First-principles data

Compound  Space group  Theory  Result
SrCdO2  R-3m  r²SCAN  density 6.49 g/cm³; energy above competing phases 23 meV/atom; cohesive energy 4.24 eV/atom
CsRhP  P63/mmc  r2SCAN+rVV10  density 5.65 g/cm³; energy above competing phases 308 meV/atom; cohesive energy 3.80 eV/atom; states at Fermi level 0.83 per eV per atom
ErPdPb  P-62m  GGA-PBE  density 11.73 g/cm³; energy above competing phases -3 meV/atom; states at Fermi level 0.33 per eV per atom
Li3CrF6  P-31m  r2SCAN+U  density 2.74 g/cm³; energy above competing phases 92 meV/atom